DFT results

- (-111) facet of monoclinic HfO<sub>2</sub> hydroxylated to 2.3 terminal and 2.3 bridging OH sites per nm², band of the skeletal bend at C bonded to C and three F (mixed with the skeletal bend at Hf bonded to seven O; skeletal bend at C bonded to C and two O; the 4th highest in wavenumber of 4 such; one mode per cell) at the reacting site after the step OH* + CF3COOH → O2CCF3* + H2O, 1.3 nm² cell: r2SCAN+rVV10 (remark: not checked against measurements; the product may have lower forms) infrared intensity (per cell, field normal to the surface) 0.0 km/mol
- gas-phase dissociative electron attachment e⁻ + W(OMe) → W + OCH3⁻: r2SCAN-D4//ωB97X-D3(BJ) (remark: not checked against measurements; includes a large, rough spin-orbit shift; a ground state's spin is unsure) thermochemical threshold energy at 0 K 2.10 eV
- cubic In<sub>2</sub>O<sub>3</sub>, substitutional Mg on the In site (Mg<sub>In</sub>), in its lowest form at each charge: HSE06 hybrid DFT (remark: not checked against measurements) relaxation volume (charge -1, Fermi level at the valence band top) -3.7 Å³, relaxation volume (charge -1, Fermi level at the conduction band bottom) -9.7 Å³, slope of the formation energy with tensile biaxial strain in the (001) plane (charge -1, Fermi level at the valence band top) 41 meV/%, slope of the formation energy with tensile strain under uniaxial stress along [110] (charge -1, Fermi level at the valence band top, minimum over orientations) 11 meV/%, slope of the formation energy with tensile strain under uniaxial stress along [110] (charge -1, Fermi level at the valence band top, maximum over orientations) 16 meV/%
- amorphous In-Zn oxide (In:Zn = 1:3), In atom (bonded to 5 O; 3.98 Å from the defect) at interstitial H (charge -1; as H on metal; nearest metals In at 2.0 Å, In at 2.1 Å, Zn at 2.4 Å, Zn at 2.6 Å and Zn at 2.7 Å): LAK on r2SCAN geometries (remark: such values missed their lab check, which had only other elements; a learned potential made the glass; usually not the lowest form at this charge) quadrupole coupling C_Q of ¹¹⁵In -284 MHz
- Ti–O bond cleavage in Ti(OH)<sub>3</sub>-OTi(OH)<sub>3</sub> (TiO<sub>2</sub> cluster model) by HF<sub>2</sub>⁻ and NH<sub>4</sub>⁺ in aqueous solution, 3 further explicit waters, etchant at 1 mol/L, its parts already together, a path on which the metal first binds the new group: r2SCAN-D4/SMD//B3LYP-D4 (remark: this method missed its lab check; includes the metal's uptake of water; the metal may hold too few waters; forms with a further bridge, which can be much lower, were left out) Gibbs energy of the reactant complex relative to the separated reactants (25 °C) 0.1 kJ/mol, Gibbs energy of the first transition state relative to the separated reactants (Ti-F forms, 25 °C) 8.7 kJ/mol, Gibbs energy of the first intermediate relative to the separated reactants (with the bond whole and a new group other than water on the metal, 25 °C) -28.8 kJ/mol, Gibbs energy of the second transition state relative to the separated reactants (Ti-F forms, 25 °C) -18.2 kJ/mol, Gibbs energy of the second intermediate relative to the separated reactants (with the bond whole and a new group other than water on the metal, 25 °C) -57.9 kJ/mol, Gibbs energy of the third transition state relative to the separated reactants (Ti-O breaks, 25 °C) -9.9 kJ/mol
- Mo<sub>2</sub>N (space group I4<sub>1</sub>/amd), freestanding 0.55-nm-diameter nanowire oriented along the [110] direction, 12 atoms per repeat, as Mo8N4, 300 K, current along the wire: RPBE on rescaled r2SCAN geometries (remark: not checked against measurements; partly reconstructed from the ideal cut; functionals differ widely on its moments; its moments gain little, and may vanish with more k-points) ballistic conductance (Fermi level shifted by -0.2 eV) 0.821 G₀, ballistic conductance (Fermi level shifted by -0.1 eV) 1.28 G₀, ballistic conductance (Fermi level shifted by +0.1 eV) 1.02 G₀, ballistic conductance (Fermi level shifted by +0.2 eV) 0.789 G₀
- surface reaction BH<sub>2</sub>Br_ads → BHBr_ads + H_ads on single-crystal W(110): harmonic transition-state theory on rev-vdW-DF2 (remark: this method missed its lab check on barriers) log10 of the forward rate constant in s⁻¹ (200 °C) 9.4, log10 of the forward rate constant in s⁻¹ (300 °C) 10.2, log10 of the forward rate constant in s⁻¹ (400 °C) 10.8, log10 of the backward rate constant in s⁻¹ (300 °C, per site at unit coverages) 8.6, log10 of the reaction probability per collision from the gas (300 °C) 0.0
- CH<sub>3</sub>NH<sub>2</sub> adsorbate on NiSi<sub>2</sub>(111), Si-terminated: rev-vdW-DF2 (remark: this method missed its lab check) adsorption energy (negative if bound) -1.08 eV, formation energy (against CH4(g), NH3(g) and H2(g)) -0.04 eV
- excess Rh atom in non-crystalline HfSiO<sub>4</sub>, charge +3, Fermi level at mid-gap, mean over cells' lowest sites: DD-PBE0 on r2SCAN geometries (remark: not checked against measurements; a learned potential made the glass) solution energy (against a free Rh atom) -0.92 eV
- aqueous cleavage of the Si-O bond of SiF-O at a corner of the cage Si4O6, whose other corners bear H (a cluster model of SiO2) by HF2⁻, 3 further explicit waters, etchant at 1 mol/L, associative path: B3LYP-D4/C-PCM (remark: this method missed its lab check) Gibbs energy rise at 25 °C (between the two points that set ωB97M-V's barrier) 28.0 kJ/mol
- InSb (space group F-43m), coherent twin boundary on (111), a rotation twin, under 2% compressive biaxial strain in the plane: PBEsol on r2SCAN geometries (remark: not checked against measurements) fault energy 13.6 mJ/m²
- CCN* → C2* + N* on Al/Ni-terminated NiAl(110): harmonic transition-state theory on rev-vdW-DF2 (remark: this method missed its lab check on barriers) log10 of the forward rate constant in s⁻¹ (200 °C) -7.5, log10 of the forward rate constant in s⁻¹ (300 °C) -4.2, log10 of the forward rate constant in s⁻¹ (400 °C) -1.8, log10 of the backward rate constant in s⁻¹ (300 °C, per site at unit coverages) -5.8
- pristine Mo(110), surface Mo atom (bonded to 10 Mo, and to C of the adsorbate; level with the adsorbate-free surface's top heavy atom) beside the adsorbed product of the step C5H5* → C5H4* + H* (earlier: Cp is adsorbed alone), coverage 0.89 per nm²: RPBE ΔSCF on r2SCAN+rVV10 geometries (remark: its lab check passed, but had no case like this; the product may have lower forms) core-level Mo 3d5/2 binding energy (from the Fermi level, calibrated to one measured line) 227.65 eV, core-level Mo 3d5/2 binding-energy shift (relative to the substrate's own line) -0.25 eV
- Na adatom on free-standing monolayer InSe: HSE06 hybrid DFT (remark: depends on the cell's size; not checked against measurements) binding energy of the free neutral atom to the sheet (positive if bound) 1.32 eV
- Sc/Nb co-substituted Pca2₁ HfO<sub>2</sub> (Sc on 3.12% of cation sites, Nb on 3.12% of cation sites), stress-free, one quasi-random Hf30ScNbO64 cell, uniform polarization reversal with oxygen crossing the cation planes, through Pbcm: DFT-LDA (remark: the same calculation in r2SCAN+rVV10 missed its lab check; real films switch at far lower fields) intrinsic coercive field from the path's steepest slope (forward) 18.0 MV/cm, intrinsic coercive field from the path's steepest slope (backward) 18.1 MV/cm
- pseudomorphic W/TaC(100) with a clean substrate surface, 1 monolayer: r2SCAN+rVV10 work function 4.34 eV, shortest distance from the first layer to substrate C 1.98 Å, Bader charge per atom of the first layer 0.14 e, magnitude of the top layer's Hirshfeld spin moment per atom 0.00 μB, top layer's d-band centre relative to the Fermi level 0.13 eV
- amorphous indium-zinc oxide (1:2 In:Zn), O atom (bonded to 1 In and 3 Zn; 3.91 Å from the defect) at interstitial H (charge -1; as H on metal; nearest metals Zn at 1.6 Å, In at 1.9 Å, Zn at 2.7 Å, Zn at 2.8 Å and Zn at 2.8 Å): r2SCAN meta-GGA (remark: such values missed their lab check; a learned potential made the glass; the structure isn't a minimum in HSE06; usually not the lowest form at this charge) quadrupole coupling C_Q of ¹⁷O -1.59 MHz, field-gradient asymmetry η 0.89
- first transition state in the aqueous cleavage of the Si-H bond of Si(SiH3)(NH2)(OH)-H (a cluster model of silicon with nitrogen) by F⁻, 3 further explicit waters, etchant at 1 mol/L, associative path; at this point: Si-F forms: ωB97M-V/SMD//B3LYP-D4 Si-H Wiberg bond order (bond to the leaving group) 0.84, intrinsic atomic orbital charge on the central Si 1.18 e, intrinsic atomic orbital charge on the leaving H -0.23 e, Si-F Wiberg bond order (forming bond) 0.11
- zincblende BN, substitutional Al on the B site (Al<sub>B</sub>): r2SCAN meta-GGA distance from the Al atom to its nearest neighbour, N (charge 0) 1.73 Å, displacement of the Al atom from the lattice site (charge 0) 0.00 Å
- first transition state in the aqueous cleavage of the Si-N bond of SiCl(OH)2-NHSiH3 (a cluster model of nitride with leftover Cl) by F⁻, 3 further explicit waters, etchant at 1 mol/L, associative path; at this point: Si-F forms: ωB97M-V/SMD//B3LYP-D4 Si-N Wiberg bond order (bond to the leaving group) 0.79, intrinsic atomic orbital charge on the central Si 1.73 e, intrinsic atomic orbital charge on the leaving N -1.19 e, Si-F Wiberg bond order (forming bond) 0.13
- gas-phase ion-pair formation e⁻ + Hdmap → (CH3)2NCH2CHCH3⁺ (rearranged) + OH⁻ + e⁻, parent molecule: 1-dimethylamino-2-propanol: CCSD(T)//ωB97X-D3(BJ) (remark: not checked against measurements) thermochemical threshold energy at 0 K 7.14 eV
- bixbyite Dy<sub>2</sub>O<sub>3</sub>, W at an interstitial site (W<sub>i</sub>): r2SCAN meta-GGA (remark: the spin is unsure; a lower state may be missing) unpaired electrons (charge +6) 0.0, unpaired electrons (charge +5) 1, unpaired electrons (charge +4) 2, unpaired electrons (charge +3) 3, unpaired electrons (charge +2) 2, unpaired electrons (charge +1) 1
- TiN(100) surface carrying 11.2 adsorbed oxygen atoms per nm², with no adsorbates beforehand, 0.71 nm² cell: r2SCAN+rVV10 (remark: a rebuilt layer, which a real surface needn't reach; from a provisional projection; the slab may be too thin) mean ICOHP of the intact back bonds to N before the modification (lifted surface Ti bonded to 4 O of the added atoms) -3.40 eV, mean ICOHP of the intact back bonds to N after the modification (lifted surface Ti bonded to 4 O of the added atoms) -5.93 eV
- ZrHfO<sub>4</sub> (space group Pc), H–O complex (H<sub>i</sub>–O<sub>i</sub>), polar orthorhombic phase, Hf and Zr in alternate (001) planes, charge -3, atom: O with 3 Zr at 2.06 to 2.83 Å, 1 Hf at 2.08 Å and 5 O at 2.31 to 2.61 Å, part of the defect: r2SCAN ΔSCF (remark: such values missed their lab check) core-level O 1s binding-energy shift (relative to the mean over O's sites in the perfect crystal) -1.15 eV, initial-state part of the O 1s shift (relative to the mean over O's sites in the perfect crystal) -1.05 eV, final-state (screening) part of the O 1s shift (relative to the mean over O's sites in the perfect crystal) -0.10 eV
- the reaction Ru(Cp)* → Ru(cyclo[CCHCHCHCH])* + H* on Ru(0001) precovered with 3.9 CN per nm², 1.02 nm² cell: harmonic transition-state theory on optB88-vdW//rev-vdW-DF2 (remark: the same calculation in rev-vdW-DF2 missed its lab check on clean surfaces' barriers) log10 of the forward rate constant in s⁻¹ (200 °C) 2.8, log10 of the forward rate constant in s⁻¹ (300 °C) 4.6, log10 of the forward rate constant in s⁻¹ (400 °C) 5.8, log10 of the backward rate constant in s⁻¹ (300 °C, per site at unit coverages) 6.6
- rutile TiO2 with 1 Ba for Ti and 2 F for O in 16 formula units, lowest arrangement found, stress-free, space group P1, the ideal rutile cell's axes a ≤ b: DFT (PBEsol) (remark: not checked against measurements; the rutile cell is partly reconstructed; the rutile cell can't hold a distortion that may lower it; the cell is polar, so this may be a frozen ferroelectric's response; undoped rutile TiO2 comes out much too soft; includes local shifts around the defects) ionic polarization from formal charges 15.8 μC/cm²
- low-density amorphous InGaZnO<sub>4</sub> (5.24 g/cm³), In atom (bonded to 5 O; 3.44 Å from the defect) at interstitial H (charge -1; as H on metal; nearest metals Ga at 1.6 Å, Zn at 1.8 Å, Ga at 3.0 Å, Zn at 3.2 Å and Ga at 3.3 Å): LAK on r2SCAN geometries (remark: such values missed their lab check, which had only other elements; a learned potential made the glass; usually not the lowest form at this charge) quadrupole coupling C_Q of ¹¹⁵In -191 MHz
- SiC (space group F-43m), substitutional S on the Si sublattice at an anti-phase boundary on (110), after sliding sideways from the ideal structure, charge 0: r2SCAN meta-GGA (remark: not checked against measurements) segregation energy (on the site nearest the fault plane, negative if bound) -1.891 eV
- Tl-doped β-Ga<sub>2</sub>O<sub>3</sub> (C2/m, 4.17% of Ga sites substituted, 1.6×10²¹ cm⁻³), periodic array of neutral dopants, site beside 6 O, at the undoped r2SCAN lattice, site symmetry m, no spin-orbit coupling: r2SCAN meta-GGA (remark: not checked against measurements) band velocity relative to the undoped band's (corrected for the array's band folding, conduction band, at the level that one electron per dopant would reach) 0.91, spectral weight kept by the unfolded band (conduction band, at the level that one electron per dopant would reach) 73 %, share of the band on Tl (conduction band, at the level that one electron per dopant would reach) 21 %, share of the band on the replaced atom before doping (conduction band, at the level that one electron per dopant would reach) 2.0 %
- the reaction SiClF* → SiF* + Cl* on Co/Si-terminated CoSi(100): optB88-vdW//rev-vdW-DF2 (remark: not checked against measurements) reaction energy (each species adsorbed separately) 0.19 eV
- amorphous Al<sub>2</sub>O<sub>3</sub> surface bearing 7.2 OH groups per nm², reaction O-H* + MoF6 → O-MoF5* + HF at a full inhibitor layer of ethanol (bound by EtOH + OH* → C2H5O* + H2O; 5.4 per nm²), 1.11 nm² cell, gas at 10 Pa: transition-state theory on HSE06-D3(BJ)//r2SCAN+rVV10 (remark: not checked against measurements; from a constrained structure, not a true saddle; one patch of a glass that a learned potential made; the slab has a lower form; with estimated vibrations) log10 of the rate constant of the reaction from the adsorbed state in s⁻¹ (400 °C) 8.8
- the gas-phase ion-pair formation e⁻ + Mo(C2H4)(CO)4 → Mo(C2H4)(CO)3⁻ + CO⁺ + e⁻: PBE0-D3(BJ)//ωB97X-D3(BJ) (remark: not checked against measurements) thermochemical threshold energy at 0 K 14.07 eV